Simulation summary

formula; case; method; remark; E(+3/+1) − E_v, m-HfO₂ [eV]
O vacancy plus H close to the interface between monoclinic-phase HfO₂(001) and amorphous SiO₂; 5.9 Å into the monoclinic HfO2 from interface 1; HISS; "one site in one model; the passivant doesn't stay bonded at the defect; its depth differs with its charge; the same calculation in HSE06 missed its lab check"; 2.79